With rVV10, we obtain for C6H18SSi2 (C2/c) (at 6 GPa) an average electron effective mass of 0.67 m_e.

Calculations on C10H10O4Te2 (P-1) with r2SCAN+D3(BJ) yield an average electron effective mass of 1.25 m_e.

With r²SCAN, we obtain for Ca2GeSb2 (Cmc2_1) (remark: doubtful) an average electron effective mass of 0.32 m_e.

Calculations on CuAgSbO3 (Pc) (on the lattice of CuAgBiO3) with r²SCAN yield an average electron effective mass of 1.18 m_e.

Calculations on K4Ag3AuZr2S8 (C2) (+1.6% uniaxial strain along [001]) with HSE06 yield an average electron effective mass of 0.39 m_e.

Calculations on SnZrO3 (P4mm) (-0.5% uniaxial strain along [110]) with r²SCAN yield an average electron effective mass of 0.33 m_e.

With vdW-DF3-opt2, we obtain for BaScSnF (P4/nmm) (remark: doubtful) an average electron effective mass of 2.50 m_e.

Calculations on AuS2Cl (C222_1) (-1% uniaxial strain along [100]) with r²SCAN yield an average electron effective mass of 0.50 m_e.

With HSE06, we obtain for Cd3Zn3Se5Te (P3m1) an average electron effective mass of 0.12 m_e.

With PBEsol, we obtain for cubic double perovskite Sr2AlNbO6 (+1.5% biaxial strain in the (111) plane) (remark: doubtful: the result may have an error that comes from the set-up or the analysis) an average electron effective mass of 0.87 m_e.

With HSE06+D3, we obtain for C9H10N2 (P2_1) an average electron effective mass of 1.27 m_e.

Calculations on CuGaSiTe4 (I-4) with PBEsol yield an average electron effective mass of 0.39 m_e.

With PBEsol, we obtain for SrO2 (Pnma) (+0.5% biaxial strain in the (010) plane) (remark: doubtful: the k-points may have missed a band edge, or a crossing of bands) an average electron effective mass of 1.12 m_e.

Calculations on La2FeAlO6 (C2/m) (+2% biaxial strain in the (001) plane) with PBEsol (remark: doubtful) yield an average electron effective mass of 2.07 m_e.

With r²SCAN, we obtain for SrTaSbO6 (P312) an average electron effective mass of 0.59 m_e.

With GFN1-xTB (tight binding), we obtain for TiSSe (I2_12_12_1) (+2% uniaxial strain along [010], other dimensions held) (remark: doubtful: it relaxed to a cell whose proportions differ from the given one's by over 8%) an average electron effective mass of 2.96 m_e.

Calculations on ordered Hf0.5Zr0.5O2 (P-4m2) (+2.4% biaxial strain in the (001) plane, other dimensions held) with PBEsol yield an average electron effective mass of 0.78 m_e.

Calculations on ordered Ga0.2Al0.8N (I4/m) (-3% uniaxial strain along [100]) with mBJ yield an average electron effective mass of 0.42 m_e.

Calculations on ordered In0.5Sc0.5N (P3m1) with LDA yield an average electron effective mass of 0.14 m_e.

With rVV10, we obtain for C12H12CrO6 (R3) (at 1.5 GPa) (remark: doubtful: two programs disagree under rVV10) an average electron effective mass of 3.60 m_e.

Calculations on ordered Ga1.5Al0.5O3 (Cmc2_1) with r²SCAN yield an average electron effective mass of 0.29 m_e.

With rVV10, we obtain for CTe2 (Pnma) an average electron effective mass of 0.79 m_e.

Calculations on RbKAgP (P2_1/m) with r²SCAN yield an average electron effective mass of 0.39 m_e.

With r²SCAN, we obtain for ordered CdS0.25Se0.75 (Pmm2) an average electron effective mass of 0.11 m_e.

Calculations on NaCaPbNbO6 (F-43m) with rev-vdW-DF2 yield an average electron effective mass of 0.31 m_e.

With PBEsol, we obtain for tetragonal WO3 (P4/ncc) (+3.6% uniaxial strain along [100], other dimensions held) (remark: doubtful) an average electron effective mass of 0.24 m_e. In the lab, unstrained WO3 (P21/c) shows an electron mass of 0.9 m_e (298 K, approximate value).

Calculations on CsAuO (Cmcm) with PBEsol (remark: doubtful: two programs disagree under PBEsol) yield an average electron effective mass of 1.04 m_e.

With rVV10, we obtain for C14H26PdO6 (P-1) (remark: doubtful) an average electron effective mass of 5.72 m_e.

With PBEsol, we obtain for LiCd2InSe4 (I-42m) (-3% biaxial strain in the (001) plane) an average electron effective mass of 0.12 m_e.

With r²SCAN, we obtain for Li2MgSiS4 (I-4) (+2% biaxial strain in the (001) plane) an average electron effective mass of 0.49 m_e.

Calculations on orthorhombic FeSi2 (-3% biaxial strain in the (010) plane) with HSE06 (remark: doubtful: two programs disagree under PBEsol) yield an average electron effective mass of 1.99 m_e.

With r²SCAN, we obtain for Al4Se4TeS (Pmm2) (+1.5% biaxial strain in the (100) plane) (remark: doubtful) an average electron effective mass of 0.33 m_e.